First-principles data

compound; space group; case; theory; energy gap Eg of the r²SCAN calculation used as input to G₀W₀ [eV]
monoclinic Na4CuO3; Cc, monoclinic; start: r²SCAN; DFT (r2SCAN); 1.02
cubic AcGaO3; Pm-3m, cubic; -; derived from DFT (r2SCAN); 3.92
tetragonal Ag2GaAlSe4; I-4, tetragonal; -; derived from DFT (r2SCAN); 1.29
trigonal thallium molybdate; -; -; derived from DFT (r2SCAN); 3.43
monoclinic indium niobate (InNbO4); P2/c, monoclinic; -; derived from DFT (r2SCAN); 3.77